Simulation summary

## inward diffusion of O at the Si-terminated PtSi(011) surface, axes b < a < c, the most weakly bound atom of an adsorbed layer of 5.1 O atoms/nm² (4 per cell), with the others left on the surface, from its most stable site up to 2.37 Å deep to that 2.37 to 4.73 Å deep
rev-vdW-DF2 results
remark: not checked against measurements; the layer reconstructs the surface, and other reconstructions may be lower; a whole plane shifted sideways, so it may depend on the slab's size; metastable, as a structure with a displaced host atom lies over 1 eV lower
frequency prefactor evaluated at 300 °C: 5.8e+12 s⁻¹